DFT results

r2SCAN+U gives Cs₂PuO₄ (space group I4/mmm) a max. atomic-sphere spin moment m_s of 1.86 Bohr magnetons. r²SCAN gives Ag₂RuF₆ (space group C2/m) a max. atomic-sphere spin moment m_s of 1.16 Bohr magnetons. r²SCAN predicts that Ca2La2Y (space group P-3m1) has a max. atomic-sphere spin moment m_s of 0.10 Bohr magnetons. r²SCAN predicts that AgAuCr₂Se₄ (space group P6̄m2) has a max. atomic-sphere spin moment m_s of 2.89 Bohr magnetons, a splitting between spin-up and spin-down bands averaged over the top 1 eV of filled states of 0.007 eV, a splitting between spin-up and spin-down bands averaged over the bottom 1 eV of empty states of 0.027 eV and an altermagnetic stabilisation energy, min E_other − min E_AM of 1.6 meV per magnetic atom. r2SCAN+U+rVV10 predicts that Rb₂TlCrBr₆ (space group P2₁/c) has a max. atomic-sphere spin moment m_s of 2.94 Bohr magnetons and an altermagnetic stabilisation energy, min E_other − min E_AM of -2.6 meV per magnetic atom. r2SCAN+U gives Sr2PuO5 (space group C2/c) a max. atomic-sphere spin moment m_s of 2.00 Bohr magnetons and an altermagnetic stabilisation energy, min E_other − min E_AM of -9.7 meV per magnetic atom. r2SCAN+U predicts that LiSr₂PuO₆ (space group P2₁/c) has a max. atomic-sphere spin moment m_s of 1.23 Bohr magnetons, a splitting between spin-up and spin-down bands averaged over the top 1 eV of filled states of 0.017 eV, a splitting between spin-up and spin-down bands averaged over the bottom 1 eV of empty states of 0.003 eV and an altermagnetic stabilisation energy, min E_other − min E_AM of 0.0 meV per magnetic atom. r2SCAN+U gives ZnCoTi(PO₄)₃ (space group R3c) a max. atomic-sphere spin moment m_s of 3.06 Bohr magnetons, a splitting between spin-up and spin-down bands averaged over the top 1 eV of filled states of 0.009 eV, a splitting between spin-up and spin-down bands averaged over the bottom 1 eV of empty states of 0.003 eV and an altermagnetic stabilisation energy, min E_other − min E_AM of 9.0 meV per magnetic atom. r²SCAN predicts that ScMn₃Si₂ (space group P6/mmm) has a max. atomic-sphere spin moment m_s of 2.92 Bohr magnetons. r²SCAN gives Ti2ZnIn2 (space group Cmmm) a max. atomic-sphere spin moment m_s of 0.77 Bohr magnetons. r²SCAN gives Li4Ce3Ge4 (space group Immm) a max. atomic-sphere spin moment m_s of 0.92 Bohr magnetons. r²SCAN gives Ca2FeSn2 (space group C2/m) a max. atomic-sphere spin moment m_s of 2.97 Bohr magnetons.